Calculated properties

Q: What does DFT-r2SCAN give for Al substituting for Sc at the Σ11 (113)[1-10] symmetric tilt grain boundary in L12 Al3Sc (0.9 at/nm² of solute) (remark: not checked against measurements)?
A: The lowest segregation energy relative to the same kind of site in bulk Al3Sc (negative if bound) is -1.01 eV.